{"compound": "γ-Ge3N4", "system": "C-for-N substitution (C(N)), 1-in-16 replacement", "method": "BLYP", "remark": "doubtful: it includes the strain energy of another functional's geometry", "substitution energy E_sub [eV]": 2.54}